Compound; Space group; System; Functional; Remark; Result
weinschenkite (YPO₄·2H₂O); -; electrons in the conduction band; r²SCAN+SOC; -; "maximum PF/τ at 300 K 3.0 ×10¹⁰ W/(m K² s); maximum PF/τ at 600 K 6.7 ×10¹⁰ W/(m K² s); maximum PF/τ at 900 K 9.7 ×10¹⁰ W/(m K² s)"
Sb₂Te₅; No. 12; -; r²SCAN+SOC; The undoped crystal's own electrons and holes change the coefficient by 10 μV/K or more up to 10¹⁹ per cm³ at 600 K and up to 10¹⁹ at 900 K, and the second set's often at heavier doping and lower temperature too. Those values, of which some even have their sign reversed, hang on the gap, and on giving electrons and holes the same relaxation time. r2SCAN usually makes a gap too narrow. HSE06 gives these bands a gap of 0.49 eV; "intrinsic carrier density at 300 K 2.1e+16 per cm³; intrinsic carrier density at 600 K 1.4e+18 per cm³; intrinsic carrier density at 900 K 8.3e+18 per cm³"
Al₂GaN₃; No. 9; absolute temperature 300 K; DFT-r2SCAN; -; "50% quantile of the κL-weighted phonon frequency distribution 100 cm⁻¹; 90% quantile of the κL-weighted phonon frequency distribution 219 cm⁻¹"
SrBON; P21/c; -; DFT-r2SCAN; -; static dielectric constant κ 10.2
Rb4CaBr6; R-3c; -; r²SCAN and r²SCAN+rVV10; -; max. polar LO freq. 224 cm⁻¹
CuGeF5; Immm; -; DFT-r2SCAN; "has imaginary modes; without LO-TO splitting"; highest Γ-point phonon frequency 630 cm⁻¹
Pm₂O₃; No. 164; -; DFT-r2SCAN; -; average energy of the polar longitudinal-optic modes 63 meV
CaGe(BO3)2; R-3; electrons; HSE06+SOC; -; "thermoelectric power at 900 K and a carrier density of 1e+18 cm⁻³ -696 μV K⁻¹; thermoelectric power at 900 K and a carrier density of 1e+19 cm⁻³ -498 μV K⁻¹; thermoelectric power at 900 K and a carrier density of 1e+20 cm⁻³ -302 μV K⁻¹; thermoelectric power at 900 K and a carrier density of 1e+21 cm⁻³ -117 μV K⁻¹"
Ga₄AsP₃; No. 215; -; DFT-r2SCAN; -; "large-polaron binding energy for holes 9 meV; large-polaron binding energy for electrons 8 meV"
ZnBa₂F₆; No. 64; electrons in the conduction band; HSE06+SOC; -; "thermoelectric power at 600 K and a carrier density of 1e+18 cm⁻³ -514 μV K⁻¹; thermoelectric power at 600 K and a carrier density of 1e+19 cm⁻³ -318 μV K⁻¹; thermoelectric power at 600 K and a carrier density of 1e+20 cm⁻³ -140 μV K⁻¹"
V₂Mg₂O₇; No. 15; free holes; HSE06+SOC; The holes are so heavy that they may hop rather than move in bands, which the calculation assumes; "thermoelectric power at 900 K and a carrier density of 1e+18 cm⁻³ 859 μV K⁻¹; thermoelectric power at 900 K and a carrier density of 1e+19 cm⁻³ 661 μV K⁻¹; thermoelectric power at 900 K and a carrier density of 1e+20 cm⁻³ 462 μV K⁻¹; thermoelectric power at 900 K and a carrier density of 1e+21 cm⁻³ 265 μV K⁻¹"
Lu2Ti2O7; P21; -; DFT-r2SCAN; signs depend on the cell's orientation; "piezoelectric coefficient d34 -2.3 pC/N; piezoelectric coefficient d36 1.9 pC/N"
NbSnS₂; No. 194; -; DFT-r2SCAN; -; "EPC constant λ 0.55; partial λ of the lowest three phonon branches relative to λ_tot 39 %; superconducting Tc 1.2 K; Tc (anisotropic) 2.4 K; superconducting transition temperature from the McMillan formula 1.4 K; superconducting transition temperature from the Allen–Dynes formula 1.4 K"
RhAgF₄; No. 14; free holes; r²SCAN+SOC; The undoped crystal's own electrons and holes change the coefficient by 10 μV/K or more up to 10¹⁸ per cm³ at 600 K and up to 10¹⁹ at 900 K, and the second set's often at heavier doping and lower temperature too. Those values hang on the gap, and on giving electrons and holes the same relaxation time. r2SCAN usually makes a gap too narrow. HSE06 gives these bands a gap of 2.27 eV; "thermoelectric power at 900 K and a carrier density of 1e+18 cm⁻³ 116 μV K⁻¹; thermoelectric power at 900 K and a carrier density of 1e+19 cm⁻³ 421 μV K⁻¹; thermoelectric power at 900 K and a carrier density of 1e+20 cm⁻³ 365 μV K⁻¹; thermoelectric power at 900 K and a carrier density of 1e+21 cm⁻³ 175 μV K⁻¹"
TiCrAgS₄; No. 24; -; DFT-r2SCAN; -; "average on-site force constant of Ag 78 N/m; average on-site force constant of Cr 162 N/m; average on-site force constant of Ti 114 N/m; average on-site force constant of S 139 N/m"
SrNaP; No. 189; absolute temperature 300 K; r²SCAN+rVV10; -; "phonon thermal conductivity in the a direction inside one 100 nm grain 2.1 W m⁻¹ K⁻¹; phonon thermal conductivity in the b direction inside one 100 nm grain 2.1 W m⁻¹ K⁻¹; c-axis κph within one 100 nm crystallite 2.7 W m⁻¹ K⁻¹"